* MgZnSnO4 (space group Imma): rigid-ion Morse (force field) volume 11.4 Å³/atom
* Lu2Sc2AsP3 (space group I4/mmm): DFT (PBE) volume 20.5 Å³/atom